Simulation summary

Crystal	Space group	Method	Remark	E_f [eV atom⁻¹]
monoclinic Ge1 O8 Sn1 Sr4	C2/m, #12	SevenNet-0 (machine-learned potential)	-	-2.43
rhombohedral Se3 Si1 Zn1	R-3, #148	rev-vdW-DF2	-	-0.36
In5GaAs2P2Sb2	C2	GGA-PBEsol	-	-0.14
tetragonal cadmium zinc sulfide (Cd3Zn2S5)	I-4m2, #119	r²SCAN	-	-0.88
TiPd5	Cmmm	mBEEF	-	-0.54
Ca2EuLa3Zn3In3	Imm2	GGA-PBEsol	-	-0.39
monoclinic NKN	Pm, #6	DFT-LDA	doubtful: it includes the strain energy of another functional's geometry	-2.89
rhombohedral As3 B1 Ga4 Sb2	R3m, #160	PET-OMat-S (machine-learned potential)	-	0.00
orthorhombic tantalum tungsten carbide (TaW2C2)	Immm, #71	SevenNet-l3i5 (machine-learned potential)	-	-0.18
tetragonal barium hafnium zirconium nitride (Ba2HfZrN4)	I-4, #82	r²SCAN	-	-1.48
tetragonal B1 Mg1 N3 Sr2	P4/mmm, #123	vdW-DF3-opt2	-	-0.94
monoclinic Ta-Cr-Ir compound TaCrIr10	C2/m, #12	r²SCAN	-	-0.29
ZrN2O6F2	P-3m1	r²SCAN+D3(BJ)	-	-1.01
BaHfN2	P4/nmm	PET-OMAD-S (machine-learned potential)	-	-1.47
CsHf2N3	P-3m1	DFT-LDA	doubtful: it includes the strain energy of another functional's geometry	-1.90
orthorhombic Al3 As1 P1 Sb1	C2221, #20	r²SCAN	-	-0.51
tetragonal Ti-Mo-Rh compound Ti3Mo2Rh	P4/mmm, #123	HSE	-	-0.38
rhombohedral Be4 Mg1 S2 Se3	R3m, #160	GGA-PBEsol	-	-0.95
monoclinic Ga1 I1 Se1	P21/m, #11	SevenNet-0+D3(BJ) (machine-learned potential)	-	-0.70
K2TlAsI6	R3	MS-PBEl	-	-0.85
tetragonal gallium aluminum nitride (Ga3Al2N5)	I-4m2, #119	PET-OMat-S (machine-learned potential)	-	-0.88
orthorhombic magnesium cadmium zinc selenide (MgCdZn2Se4)	Pmm2, #25	DFT-LDA	doubtful: it includes the strain energy of another functional's geometry	-0.75
hexagonal Mg-Ag-Zn compound MgAg2Zn3	P6/mmm, #191	PET-OMat-S (machine-learned potential)	-	-0.09
tetragonal rubidium potassium tungsten sulfide (RbK2WS4)	I-42m, #121	r²SCAN+SOC	-	-1.14
tetragonal Sr-Ba-In compound Sr2BaIn	P4mm, #99	DFT-LDA	-	-0.25
Mg2InSc3Cu6	Immm	GGA-PBEsol	-	-0.25
tetragonal Mo-Pt-Ag compound MoPt2Ag	P4/mmm, #123	GGA-PBEsol	-	-0.24
tetragonal Hf-Ti-Fe-Ni compound Hf3Ti3Fe4Ni2	I4/mmm, #139	r²SCAN	-	-0.19
monoclinic La6 N2 S1 Se3	C2, #5	BLYP	doubtful: it includes the strain energy of another functional's geometry	-1.88
MgHg2Te3	Cmc21	PET-OMAD-S (machine-learned potential)	-	-0.35
cubic Nb-Ir compound Nb3Ir	Pm-3n, #223	r²SCAN+SOC	-	-0.50
Y4Te3S4	C2/m	TM	-	-1.84